{"formula": "cubic NbHf3C4", "sg": "Pm-3m, #221", "xc": "PET-OMAD-S (machine-learned potential)", "bulk modulus [GPa]": 248}
{"formula": "monoclinic Ti2WMoSi2Ge6", "sg": "C2, #5", "xc": "HSE", "bulk modulus [GPa]": 158}
{"formula": "trigonal In6N5As", "sg": "P31m, #157", "xc": "GFN1-xTB (tight binding)", "bulk modulus [GPa]": 70}
{"formula": "tetragonal SnMgSb2", "sg": "I-42d, #122", "xc": "PET-OMAD-S (machine-learned potential)", "bulk modulus [GPa]": 43}